First-principles data

initially bare Ge(100), with buckled dimers (p(2×2)), then modified (added F: 3.1 per nm²), recoil ejection of GeF from the surface, kick along the outward normal to the group GeF as a whole, which has 3 Ge-Ge bonds to the surface and whose Ge lies 1.67 Å below the highest atom, 1.28 nm² cell at 0 K, one trajectory after a recoil of 5.666 eV
functional: r2SCAN molecular dynamics
kinetic energy of the GeF along the normal (at 15.83 fs): 4.91 eV
kinetic energy of the GeF along the normal (at 33.5 fs): 3.32 eV
kinetic energy of the GeF along the normal (at 53.11 fs): 2.39 eV
kinetic energy of the GeF along the normal (at 76 fs): 1.87 eV
kinetic energy of the GeF along the normal (at 105.42 fs): 1.36 eV
kinetic energy of the GeF along the normal (at 134.84 fs): 0.97 eV